Calculated properties

clean ruthenium (0001) surface, reaction Hf(NMe2)4 → Hf(NMe2)3* + NMe2* (Hf(NMe2)4 = tetrakis(dimethylamido)hafnium) at a full inhibitor layer of methanethiol (bound by MeSH → CH3S* + ½ H2; 6.3 per nm²), 1.57 nm² surface unit cell
functional: r2SCAN+rVV10
remark: an unconfirmed saddle; the inhibitors move aside, over an unknown barrier
transition-state Bader charge of the reacting Ru atom: 0.19 e
transition-state Bader charge of the reacting Hf atom: 2.38 e
transition-state Bader charge of the reacting N atom: -1.11 e

Sc + Os system (two neutral atoms in free space), lowest electronic state found, head-on collision, vs. center-of-mass energy
functional: scalar-relativistic LDA
remark: not checked against measurements; lacks spin-orbit coupling, which matters here
turning-point distance for a collision energy of 1 eV: 1.513 Å
turning-point distance for a collision energy of 3 eV: 1.477 Å
turning-point distance for a collision energy of 10 eV: 1.389 Å
turning-point distance for a collision energy of 30 eV: 1.250 Å
turning-point distance for a collision energy of 100 eV: 1.043 Å

polar orthorhombic (Pca21) Hf0.5Zr0.5O2 with La on 6.25% of the cation sites and compensating vacancies on 1.56% of the O sites, (111) film at 0% biaxial strain, one quasi-random Hf15Zr15La2O63 cell, uniform polarization reversal with oxygen crossing the cation planes, through Pbcm
functional: r2SCAN+rVV10
average displacement of the anions with respect to the cations: 0.697 Å
path-averaged effective charge of an anion: -2.03 e

Mo(110) with adsorbed MoO(C2H5)F3
functional: rev-vdW-DF2
remark: some starts fell apart, so it may be short-lived
d(C–H) in the adsorbate: 1.17 Å
C–C bond length in the adsorbate: 1.52 Å
largest Mo-F bond length inside the adsorbate: 2.15 Å
d(Mo–O) in the adsorbate: 2.13 Å

Cl-atom loss on electron ionization of gaseous LaCl2 (products: LaCl⁺ + Cl + 2 e⁻)
functional: r2SCAN-D4//ωB97X-D3(BJ)
remark: not checked against measurements
thermodynamic threshold (T = 0 K): 10.93 eV

amorphous Al2O3 with 7.2 OH/nm², reaction C3H9Si* + H2 → C3H10Si + H* at a full inhibitor layer of hexamethyldisilazane (bound by SiMe3(NHSiMe3) + H* → SiC3H9* + SiC3H11N; 2.7 per nm²), 1.11 nm² surface unit cell, gas-phase pressure of 10 Pa
functional: transition-state theory on ωB97M-V//r2SCAN+rVV10
remark: r2SCAN+rVV10 missed its lab check on layers' densities and losses; one patch of a glass that a learned potential made; the slab has a lower form; with estimated vibrations
log10 of the rate constant from the adsorbed state in s⁻¹ at 250 °C: -12.0

Si3H8 on the (101) face of low-cristobalite SiO2 bearing 4.9 single silanol groups per nm², molecular adsorption, coverage 0.61 nm⁻²
functional: RPBE-D3//r2SCAN+rVV10
remark: the same calculation in r2SCAN+rVV10 missed its lab check
adsorption energy E_ads (negative = exothermic): -0.41 eV

InGaZnO4 in a low-density amorphous state at 4.75 g/cm³, O atom (bonded to 1 In, 1 Ga and 1 Zn; 3.90 Å from the defect) at an O vacancy holding one H (charge -1; as H on metal; the missing O was bonded to 2 In, 1 Ga and 1 Zn; nearest metals Ga at 1.7 Å, Zn at 2.6 Å, In at 2.6 Å, In at 3.0 Å and Zn at 3.4 Å)
functional: r2SCAN meta-GGA
remark: such values missed their lab check; a learned potential made the glass; it may ionize in a larger cell; metals trap two of the electrons, and in HSE06 such forms are almost never as stable as charge +1; includes a lasting rearrangement of the glass; the sign means little, as η is near 1
¹⁷O quadrupole coupling constant (C_Q): 3.80 MHz
ηQ: 0.96

hydroxylated wurtzite ZnO(0001), with 5.6 bridging OH per nm², surface Zn atom (bonded to 4 O; 1.3 Å below the adsorbate-free surface's top heavy atom; one of 2 alike) beside reacted HF (split into F (on Zn) and H (on O)), coverage 0.92 per nm²
functional: r2SCAN+rVV10
remark: the slab has an unscreened polarization field; other products may be lower
shortest Zn–O bond: 1.96 Å
maximum bond distance r_max(Zn–O): 2.10 Å

AlCl3* + CuCl* -> AlCl4* + Cu* on Al-terminated θ-CuAl2 (001)
functional: RPBE//rev-vdW-DF2
remark: the surface itself rearranges
E_act vs. separately adsorbed reactants: 0.78 eV

a-MgSiO3, reaction Si-O + NH3 → Si-NH2 + H-O of one molecule with one Si-O bond, site selected as typical, Si–O distance 1.63 Å, first shell of 4 O for the attacked Si and 2 Si for the leaving O, Si–O–Si = 125°
functional: rev-vdW-DF2 on r2SCAN+rVV10 geometries
remark: not checked against measurements; a learned potential made the glass; other bonds change too; the search is unsure in glasses with a metal
pre-reactive complex energy relative to the separated reactants (free molecule and empty glass): -0.89 eV

Ir-Al compound IrAl in Pm-3m, Cl interstitial defect
functional: RPBE + defect scattering theory
remark: not checked against measurements; may not be converged with the cell's size; spin-orbit coupling would change it
specific residual resistivity (dilute limit): 29.1 μΩ cm per at.%

the reaction Cu(Me-amd)* + O* → Cu(CH3NC(CH3)NCH2)* + OH* on Cu(111), Me-amd: N,N'-dimethylacetamidinate
functional: r2SCAN+rVV10//rev-vdW-DF2
remark: this method puts whole depositions too far uphill
reaction energy at infinite separation of the adsorbed species: -0.05 eV

a free-standing (100) film of 8 cation layers cut from polar orthorhombic (Pca21) HfO2, polar axis c, with 2 × (O replaced by 2 F) on each face per 25 Å² cell
functional: r2SCAN+rVV10
remark: not checked against measurements
cation interlayer distance d_1,2, counted from the surface and averaged over the two sides of the slab: 2.637 Å
cation interlayer distance d_2,3, counted from the surface and averaged over the two sides of the slab: 2.613 Å
cation interlayer distance d_3,4, counted from the surface and averaged over the two sides of the slab: 2.612 Å
cation interlayer distance d_4,5, counted from the surface and averaged over the two sides of the slab: 2.612 Å

GaN (wurtzite), Er content 41.7% of cation sites, zero stress, one Ga28Er20N48 special quasirandom structure (SQS)
functional: DFT (PBEsol)
remark: not checked against measurements
lattice parameter a: 3.437 Å
lattice parameter c: 5.314 Å

cadmium metal (Cd) in P6_3/mmc, twin-like I3 (T2) stacking fault on (0001) planes
functional: r2SCAN meta-GGA
remark: rough
expansion normal to the fault plane: 0.09 Å